Calculated properties

## polar orthorhombic (Pca21) ZrO2 with Al on 12.5% of the cation sites and Ta on 12.5% of the cation sites, stress-free, Zr24Al4Ta4O64 SQS supercell, one configuration
r2SCAN+rVV10 results
effective CN of Al: 5.4
average bond length of Al: 1.929 Å
effective CN of Zr: 6.3
average bond length of Zr: 2.124 Å
effective CN of Ta: 6.0
average bond length of Ta: 2.013 Å

## wz-Al0.67Sc0.33N with a cation-site B concentration of 16.7%, (0001)-oriented film at +2% biaxial strain, single Al24Sc16B8N48 special quasirandom structure
r2SCAN+rVV10 results
effective CN of Al: 3.9
average bond length of Al: 1.906 Å
effective CN of Sc: 4.2
average bond length of Sc: 2.115 Å
effective CN of B: 2.9
average bond length of B: 1.506 Å

## polar orthorhombic (Pca21) Hf0.5Zr0.5O2 with Al on 18.8% of the cation sites and compensating vacancies on 4.69% of the O sites, stress-free, Hf13Zr13Al6O61 SQS supercell, one configuration
r2SCAN+rVV10 results
effective CN of Al: 4.5
average bond length of Al: 1.849 Å
effective CN of Hf: 6.3
average bond length of Hf: 2.110 Å
effective CN of Zr: 6.6
average bond length of Zr: 2.138 Å

## polar orthorhombic (Pca21) Hf0.5Zr0.5O2 with Al on 6.25% of the cation sites and compensating vacancies on 1.56% of the O sites, clamped to the polar phase's (111) plane at -2% biaxial strain, in its own lowest orientation, one quasi-random Hf15Zr15Al2O63 cell
r2SCAN+rVV10 results
remark: the best-oriented polar phase is strongly distorted
effective CN of Al: 4.3
average bond length of Al: 1.840 Å
effective CN of Hf: 6.4
average bond length of Hf: 2.113 Å
effective CN of Zr: 6.5
average bond length of Zr: 2.130 Å

## zinc blende Al0.67Sc0.33N with In on 16.7% of the cation sites, stress-free, one quasi-random Al24Sc16In8N48 cell
r2SCAN+rVV10 results
effective CN of Al: 4.0
average bond length of Al: 1.919 Å
effective CN of Sc: 4.0
average bond length of Sc: 2.077 Å
effective CN of In: 4.0
average bond length of In: 2.140 Å

## zincblende Al0.67Sc0.33N with 8.33% Y cation substitution, stress-free, Al28Sc16Y4N48 SQS supercell, one configuration
r2SCAN+rVV10 results
effective CN of Al: 4.0
average bond length of Al: 1.920 Å
effective CN of Sc: 4.0
average bond length of Sc: 2.081 Å
effective CN of Y: 4.0
average bond length of Y: 2.207 Å

## AlN in the flat-layer P6_3/mmc-type hexagonal structure (planarity imposed), with Ca on 8.33% and V on 4.17% of cation sites, stress-free, Al42Ca4V2N48 SQS supercell, one configuration
r2SCAN+rVV10 results
effective CN of Al: 4.5
average bond length of Al: 1.952 Å
effective CN of Ca: 4.9
average bond length of Ca: 2.232 Å
effective CN of V: 3.8
average bond length of V: 1.850 Å

## polar orthorhombic (Pca21) HfO2 with Al on 12.5% of the cation sites and compensating vacancies on 3.12% of the O sites, (001) film at 0% biaxial strain, one quasi-random Hf28Al4O62 cell
r2SCAN+rVV10 results
remark: a more distorted form of the stress-free polar phase is lower
effective CN of Al: 5.0
average bond length of Al: 1.887 Å
effective CN of Hf: 6.3
average bond length of Hf: 2.113 Å
effective CN of O: 3.1
average bond length of O: 2.078 Å

## wurtzite AlN with Sb on 8.33% of the cation sites, stress-free, one quasi-random Al44Sb4N48 cell
r2SCAN+rVV10 results
effective CN of Al: 4.0
average bond length of Al: 1.903 Å
effective CN of Sb: 3.2
average bond length of Sb: 2.114 Å
effective CN of N: 3.9
average bond length of N: 1.911 Å

## wurtzite AlN with Ca on 8.33% of the cation sites and Ti on 8.33% of the cation sites, stress-free, one quasi-random Al40Ca4Ti4N48 cell
r2SCAN+rVV10 results
effective CN of Al: 3.9
average bond length of Al: 1.896 Å
effective CN of Ca: 4.0
average bond length of Ca: 2.240 Å
effective CN of Ti: 4.0
average bond length of Ti: 1.937 Å

## wz-AlN with a cation-site In concentration of 8.33%, (0001)-oriented film at 0% biaxial strain, single Al44In4N48 special quasirandom structure
r2SCAN+rVV10 results
effective CN of Al: 4.0
average bond length of Al: 1.895 Å
effective CN of In: 4.0
average bond length of In: 2.106 Å
effective CN of N: 3.9
average bond length of N: 1.903 Å

## h-BN-like AlN with 25% Gd substitution on the cation sublattice, layers constrained to be planar, stress-free, Al36Gd12N48 SQS supercell, one configuration
r2SCAN+rVV10 results
effective CN of Al: 4.0
average bond length of Al: 1.954 Å
effective CN of Gd: 4.7
average bond length of Gd: 2.267 Å
effective CN of N: 3.7
average bond length of N: 1.989 Å

## Ca/Hf co-doped rocksalt AlN with 8.33% Ca and 8.33% Hf on the cation sites, stress-free, Al40Ca4Hf4N48 SQS supercell, one configuration
r2SCAN+rVV10 results
effective CN of Al: 5.7
average bond length of Al: 2.049 Å
effective CN of Hf: 5.8
average bond length of Hf: 2.140 Å
effective CN of Ca: 5.9
average bond length of Ca: 2.245 Å

## h-BN-like AlN with 33.3% Lu substitution on the cation sublattice, layers constrained to be planar, in-plane cell vectors of the wurtzite phase's (0001) plane scaled by +1% biaxial strain, one special quasi-random Al32Lu16N48 cell
r2SCAN+rVV10 results
effective CN of Al: 3.5
average bond length of Al: 1.879 Å
effective CN of Lu: 4.4
average bond length of Lu: 2.146 Å
effective CN of N: 3.4
average bond length of N: 1.933 Å

## wurtzite-type AlN with calcium substituted on 4.17% and titanium on 4.17% of the cation sites, stress-free, Al44Ca2Ti2N48 SQS supercell, one configuration
r2SCAN+rVV10 results
effective CN of Al: 4.0
average bond length of Al: 1.894 Å
effective CN of Ca: 4.0
average bond length of Ca: 2.223 Å
effective CN of Ti: 4.0
average bond length of Ti: 1.922 Å

## wurtzite AlN with Mg on 16.7% of the cation sites and Ta on 8.33% of the cation sites, (0001) film at 0% biaxial strain, one quasi-random Al36Mg8Ta4N48 cell
r2SCAN+rVV10 results
effective CN of Al: 3.9
average bond length of Al: 1.894 Å
effective CN of Mg: 3.9
average bond length of Mg: 2.046 Å
effective CN of Ta: 3.9
average bond length of Ta: 1.943 Å